Simulation summary

Within r²SCAN, Mg2VRh3 in P4/mmm, no. 123 is found to have a Fermi-level density of states of 0.64 per eV per atom.
Hf4InSnB2 in P-6m2, no. 187 was studied in r²SCAN, where its Fermi-level density of states equals 0.39 per eV per atom.
Within r²SCAN, La2Pd3PtP4 in P-4m2 is found to have a Fermi-level density of states of 0.30 per eV per atom.
Ni5Ga2Te4 in P-3m1, no. 164 was studied in r²SCAN+rVV10, where its Fermi-level density of states equals 0.50 per eV per atom.
Within r²SCAN, La2Zn2Ge3 in Cmcm is found to have a Fermi-level density of states of 0.45 per eV per atom.
Within r²SCAN, Ca3La2Pt4 in P21/c, no. 14 is found to have a Fermi-level density of states of 0.35 per eV per atom.
Ag3Zn4 in I4/mmm was studied in r²SCAN, where its Fermi-level density of states equals 0.24 per eV per atom.
Within r²SCAN, CrPd6Au in P4/mmm is found to have a Fermi-level density of states of 1.24 per eV per atom.
Within r²SCAN, Ca3Ni6Sn5 in Immm, no. 71 is found to have a Fermi-level density of states of 0.60 per eV per atom.
Y3RuI3 in P21/m was studied in r²SCAN+rVV10, where its Fermi-level density of states equals 0.28 per eV per atom.
Within r²SCAN, VCu2 in I4/mmm, no. 139 is found to have a Fermi-level density of states of 0.63 per eV per atom.
Fe4RhAl5 in Pmmm, no. 47 was studied in r²SCAN, where its Fermi-level density of states equals 0.30 per eV per atom.
Within r²SCAN, Ba6Rh2Ag in P-31m, no. 162 is found to have a Fermi-level density of states of 0.64 per eV per atom.
Within r²SCAN+rVV10, BaIn2As2 in P63/mmc is found to have a Fermi-level density of states of 0.002 per eV per atom.
Within r²SCAN, LuPdGa2 in Cmcm, no. 63 is found to have a Fermi-level density of states of 0.34 per eV per atom.
Within r²SCAN, La6CoRhPt2 in R3, no. 146 is found to have a Fermi-level density of states of 0.81 per eV per atom.
Within r²SCAN+rVV10, PbCl3 in Pmmn is found to have a Fermi-level density of states of 0.11 per eV per atom.
Within r²SCAN, Ca3Pt8Ag in R3m, no. 160 is found to have a Fermi-level density of states of 0.58 per eV per atom.
Sr2CaPd7B2 in R-3m, no. 166 was studied in r²SCAN, where its Fermi-level density of states equals 0.18 per eV per atom.
Within r²SCAN+rVV10, NiMnSe4 in P2/m, no. 10 is found to have a Fermi-level density of states of 0.31 per eV per atom.
La2Cu3GaGe4 in P-4m2 was studied in r²SCAN, where its Fermi-level density of states equals 0.20 per eV per atom.
Within r²SCAN, Nb2Ru2Zn in Cmcm is found to have a Fermi-level density of states of 0.64 per eV per atom.
Within r²SCAN, Y6As2TeS3 in C2/m, no. 12 is found to have a Fermi-level density of states of 0.32 per eV per atom.
Ru5ZnSi4 in P4/mmm, no. 123 was studied in r²SCAN, where its Fermi-level density of states equals 0.31 per eV per atom.